DFT results

When the 193Ir Mössbauer spectrum of Hf4Ni3Ir [Pmm2] is calculated with r2SCAN, the quadrupole splitting (QS) at the Ir site is 4.10 mm/s, the EFG Vzz (Ir) is 26.2 ×10²¹ V/m² and the EFG asymmetry parameter η at the Ir site is 0.30. We ran r2SCAN on the 197Au Mössbauer spectrum of La6AuGa [I4/mmm] and found that its quadrupole splitting (QS) at the Au site is -0.65 mm/s, its EFG Vzz (Au) is -6.09 ×10²¹ V/m² and its EFG asymmetry parameter η at the Au site is 0.00. When the 197Au Mössbauer spectrum of Cu5AuGa2 [I4/mmm] is calculated with r2SCAN, the quadrupole splitting (QS) at the Au site is -1.14 mm/s, the EFG Vzz (Au) is -10.7 ×10²¹ V/m² and the EFG asymmetry parameter η at the Au site is 0.00. When the 193Ir Mössbauer spectrum of CaGeIrO6 [P-31c] is calculated with r2SCAN, the quadrupole splitting (QS) at the Ir site is 0.89 mm/s, the EFG Vzz (Ir) is 5.75 ×10²¹ V/m² and the EFG asymmetry parameter η at the Ir site is 0.17. We ran r2SCAN on the 197Au Mössbauer spectrum of SrAgAu2Ga2 [P-3m1] and found that its quadrupole splitting (QS) at the Au site is 1.05 mm/s, its EFG Vzz (Au) is 9.91 ×10²¹ V/m² and its EFG asymmetry parameter η at the Au site is 0.00. We ran r2SCAN on the 197Au Mössbauer spectrum of Pt12AuSb3 [P4/mmm] and found that its quadrupole splitting (QS) at the Au site is 0.67 mm/s, its EFG Vzz (Au) is 6.33 ×10²¹ V/m² and its EFG asymmetry parameter η at the Au site is 0.00. We ran r2SCAN on the 193Ir Mössbauer spectrum of Ba3Ir2Ga4 [C2/m] and found that its quadrupole splitting (QS) at the Ir site is 2.02 mm/s, its EFG Vzz (Ir) is 12.2 ×10²¹ V/m² and its EFG asymmetry parameter η at the Ir site is 0.66. We ran r2SCAN on the 197Au Mössbauer spectrum of CaLa2Au [P4mm] and found that its quadrupole splitting (QS) at the Au site is -0.95 mm/s, its EFG Vzz (Au) is -8.92 ×10²¹ V/m² and its EFG asymmetry parameter η at the Au site is 0.00. We ran r2SCAN on the 193Ir Mössbauer spectrum of Ti2IrPdCu2In2 [P-4m2] and found that its quadrupole splitting (QS) at the Ir site is -0.05 mm/s, its EFG Vzz (Ir) is -0.33 ×10²¹ V/m² and its EFG asymmetry parameter η at the Ir site is 0.00. When the 197Au Mössbauer spectrum of anyuiite (AuPb2) is calculated with r2SCAN, the quadrupole splitting (QS) at the Au site is -1.62 mm/s, the EFG Vzz (Au) is -15.3 ×10²¹ V/m² and the EFG asymmetry parameter η at the Au site is 0.00. We ran r2SCAN on the 197Au Mössbauer spectrum of Sr4AgAuN [Cmcm] and found that its quadrupole splitting (QS) at the Au site is 0.77 mm/s, its EFG Vzz (Au) is 7.15 ×10²¹ V/m² and its EFG asymmetry parameter η at the Au site is 0.22. When the 197Au Mössbauer spectrum of BaCaAuSi3 [Fmmm] is calculated with r2SCAN, the quadrupole splitting (QS) at the Au site is 4.34 mm/s, the EFG Vzz (Au) is 40.9 ×10²¹ V/m² and the EFG asymmetry parameter η at the Au site is 0.08.